DFT results

When the product complex of the gas-phase ligand exchange MoO2F2 + Al(N(CH3)2)3 → MoO2(N(CH3)2)F + Al(N(CH3)2)2F (singlet) is calculated with PW6B95-D3(BJ)//ωB97X-D3(BJ) (remark: not checked against measurements), the enthalpy at 298 K relative to the separated reactants is -271.6 kJ/mol.

When the prereaction complex for gas-phase formation of RhClF5 and HF from RhF6 and HCl by protonolysis (quartet state) is calculated with ωB97M-V//ωB97X-D3(BJ) (remark: not checked against measurements), the enthalpy at 298 K relative to the separated reactants is -4.4 kJ/mol.